DFT results

compound; symmetry; theory; result
Th2GeP; R-3m; phonons alone in PBEsol, at 300 K; electron λ_mfp(300 K) 8.2 nm
NaHCl2; C2/m; r2SCAN+rVV10; E_f -1.4 eV/atom